FeIr3 (Pm-3m)
functional: DFT-PBE
remark: not the ground state; without LO-TO splitting
highest phonon wavenumber at q = 0 (without LO–TO splitting): 180 cm⁻¹

NaCl-type GaAs
functional: DFT (LDA)
remark: doubtful: it includes the strain energy of another functional's geometry
E − E_ZB: 263.8 meV/atom

AuSbSSe (R3m), at 4 GPa
functional: LAK
hole effective mass m_h* harmonically averaged over directions: 0.513 mₑ

ruthenium cobalt nickel silicide (RuCoNiSi6) (I4mm, no. 107), pressurized to 3 GPa
functional: DFT-PBEsol
a: 3.766 angstrom
length of lattice vector c: 16.78 angstrom
ρ: 5.403 g/cm³
avg. NN distance r_NN: 2.314 angstrom
shortest Co–neighbor distance in the first coordination shell: 2.281 angstrom
longest center-to-vertex distance in the Co coordination polyhedron: 2.309 angstrom

titanium cobalt germanide (Ti4Co7Ge6) (Im-3m, no. 229), pressurized to 2 GPa
functional: DFT-PBE
remark: doubtful
mean density of states in a window of roughly ±0.4 eV centred on E_F: 0.601 states/eV per atom

Hf1 S1 Se1, sheet, constrained to the PtSSe lattice
functional: DFT-PBE
VBM depth below vacuum: 5.67 eV

C1 Mo1 N3 Ta1 Ti2 (P3m1, no. 156)
functional: DFT-PBE
density of states at the Fermi energy: 0.561 states/eV per atom
near-E_F spin polarization: 16.08 %
maximum local spin moment: 0.321 μ_B

Li4CrMn3O8 (P-1)
functional: PBE+U
maximum local spin moment: 3.830 μ_B

Mg2 Se1 Te1 (R3m, no. 160)
functional: DFT-PBEsol
V/N: 29.6 Å³ per atom

GeSi2N4 (Pm), -3% uniaxial strain along [001]
functional: DFT-PBE
hole effective mass m_h* harmonically averaged over directions: 1.190 mₑ
elastic strain energy: 8.464 meV/atom
longitudinal stress in uniaxial tension (+) or compression (−): -7.460 GPa

Mg2 O6 Si1 Ti1 (R3, no. 146)
functional: DFT-PBEsol
θ_D^el: 799.9 K

α-cristobalite SiO2 (P41212, no. 92), (001) in-plane biaxial strain of -1.5%
functional: HSE03
theoretical E_gap: 7.18 eV
lab value: unstrained SiO2 (amorphous, fused silica): band gap 9.0 eV (298 K)

C6 Si5 Sn1 (Cm, no. 8), +1.5% strain applied along the [001] axis
functional: TPSS
effective mass of electrons: 0.38 mₑ

bismuth ruthenium iron oxide (Bi2RuFeO6) (R3, no. 146), (0001) in-plane biaxial strain of -1%
functional: DFT-r2SCAN
remark: doubtful: the average over energy may be far from the value at the Fermi level itself, and can even change the other way
mean density of states in a window of roughly ±0.2 eV centred on E_F: 0.577 states/eV per atom

CdPSe3 (R-3), +2% biaxial strain in the (0001) plane, other dimensions held
functional: DFT (LDA)
theoretical E_g^dir: 1.093 eV

indium aluminum oxide (InAlO3) (R3, no. 146), -1.5% biaxial strain parallel to (0001), zero out-of-plane strain
functional: MACE-MPA-0 (machine-learned potential)
elastic strain energy: 7.146 meV/atom
mean in-plane stress (negative in compression): -6.799 GPa

In2ScAlN4 (Cm), +1% uniaxial strain along [100]
functional: DFT-r2SCAN
longest center-to-vertex distance in the Sc coordination polyhedron: 2.167 angstrom
mean lateral strain ε_lat: -0.305 %

sodium gold sulfide (NaAu3S2) (C2/m, no. 12), pressurized to 1.5 GPa
functional: DFT-r2SCAN
a: 16.55 angstrom
lattice constant b: 4.377 angstrom
length of lattice vector c: 8.193 angstrom
ρ: 8.530 g/cm³
avg. NN distance r_NN: 2.403 angstrom
shortest S–neighbor distance in the first coordination shell: 2.310 angstrom

zinc gallium aluminum oxide (ZnGaAlO4) (Imma, no. 74)
functional: rev-vdW-DF2
theoretical E_gap: 3.20 eV

hafnium zirconium tungsten nitride (Hf2ZrWN4) (P2/m, no. 10)
functional: DFT-PBEsol
mean density of states in a window of roughly ±0.2 eV centred on E_F: 0.295 states/eV per atom

magnesium tin nitride (MgSnN2) (R3m, no. 160)
functional: PBE+D3(BJ)
remark: without LO-TO splitting
highest phonon wavenumber at q = 0 (without LO–TO splitting): 644 cm⁻¹

scandium titanium carbide (ScTi3C4) (Cmmm, no. 65)
functional: GFN1-xTB (tight binding)
bulk modulus B_0: 217 GPa

zirconium hafnium niobium nitride (ZrHf2NbN4) (Cmmm, no. 65), +2.4% strain along the [010] axis, no transverse cell relaxation
functional: DFT-PBEsol
avg. NN distance r_NN: 2.237 angstrom
shortest Hf–neighbor distance in the first coordination shell: 2.239 angstrom
longest center-to-vertex distance in the Hf coordination polyhedron: 2.295 angstrom

gallium aluminum nitride (GaAlN2) (R3m, no. 160)
functional: PET-OMAD-S+D3(BJ) (machine-learned potential)
lowest zone-center optical phonon frequency (negative if imaginary): 171.9 cm⁻¹

hafnium vanadium aluminum carbide (HfVAlC) (P3m1, no. 156), P3m1 configuration, 50% heteroatomic pairs
functional: optB88-vdW
remark: doubtful: it includes the strain energy of another functional's geometry
total energy minus that of the P-3m1 configuration in which 0% of pairs are unlike: 2.390 meV/atom

Al1 As1 In1 Sb1 (Pmm2, no. 25), (100) in-plane biaxial strain of -0.75%
functional: SevenNet-0+D3(BJ) (machine-learned potential)
remark: without LO-TO splitting
highest phonon wavenumber at q = 0 (without LO–TO splitting): 311 cm⁻¹

manganese magnesium sulfide (MnMg4S5) (P3m1, no. 156)
functional: DFT-PBE
effective mass of electrons: 2.16 mₑ

hafnium tungsten oxide (HfWO5) (Pm, no. 6), (001) in-plane biaxial strain of +2%
functional: PET-OMAD-S (machine-learned potential)
elastic strain energy: 10.18 meV/atom
mean in-plane stress (negative in compression): 5.703 GPa

Hf1 S2 Se2 Sn1, sheet
functional: PW91
theoretical E_gap: 0.00 eV

copper cadmium gallium selenide (CuCd2GaSe4) (Cm, no. 8)
functional: DFT-PBE
a: 14.00 angstrom
lattice constant b: 4.185 angstrom
length of lattice vector c: 7.248 angstrom
ρ: 5.347 g/cm³
avg. NN distance r_NN: 2.508 angstrom
β (conventional cell): 99.63 °

indium gallium sulfide (InGaS2) (P-6m2, no. 187), (0001) in-plane biaxial strain of +4.5%
functional: PBE+D3(BJ)
V/N: 25.3 Å³ per atom

vanadium zirconium ruthenium nitride (VZrRuN3) (P-6, no. 174)
functional: DFT-PBEsol
theoretical E_gap: 0.00 eV